First-principles data

We ran N12-SX on F$_{6}$MnSn [#2] (remark: not the ground state) and found that its maximum spin magnetic moment on a single atom is 4.611 μ_B.